DFT results

DFT-PBEsol gives the (001) surface of CrB in Cmcm (5.8 Å film) a net moment of 0.29 μB/atom.

DFT (LDA) predicts that In2SeS in No. 160 has a hole mass (harmonic mean over directions) of 0.193 m_e.

DFT (LDA) predicts that the (110) surface of B2 AlRu in Pm-3m (4.2 Å film) has a mean distance to the nearest neighbour of 2.548 Å, a distance between the film's outermost nuclei of 2.162 Å and a shortest distance between two atoms of 2.548 Å.

rev-vdW-DF2 gives a neutral H interstitial in PtTe2 in P-3m1 (27-atom cell) a density of states within about 0.4 eV of the Fermi level of 0.389 states/eV per atom.

DFT-PBE gives Fe3Ni2 (110) in No. 139 (5.3 Å film) a work function of 4.54 eV.

DFT-PBEsol gives In5P4Sb (11-20) in No. 160 (8.5 Å film) a mean distance to the nearest neighbour of 2.555 Å, a distance between the film's outermost nuclei of 7.809 Å and a shortest distance between two atoms of 2.514 Å.

MACE-MPA-0+D3(BJ) (machine-learned potential) gives In3Al3Sb4As2 in Cm a bulk modulus of 54 GPa.

PW91 gives the (10-10) surface of NaSrAs in P-62m (6.7 Å film) (remark: doubtful: it includes the strain energy of another functional's geometry) a surface energy of 0.68 J/m2.

DFT-PBEsol gives GeSi3 in P3m1 a theoretical band gap of 0.31 eV.

DFT-PBEsol predicts that a Sc substitutional on Nb in TiNbCo4 in No. 216 (1 in 4) has a density of states within about 0.4 eV of the Fermi level of 1.406 states/eV per atom.

BLYP gives a neutral vacancy on the O sublattice in InLiO in No. 123 (under -1.5% of biaxial strain in the (001) plane (on the ordered crystal's own axes), 24-atom cell) a density of states within about 0.4 eV of the Fermi level of 0.169 states/eV per atom.

DFT-PBE gives Cs2KScV2O8 in P3m1 a mean electron mass of 1.28 m_e.